Calculations on the (10-10) surface plane of MgY<sub>3</sub>N (magnesium yttrium nitride) (R-3c, No. 167) (slab thickness = 7.9 Å) with BEEF-vdW yield a calculated band gap of 0.0 eV.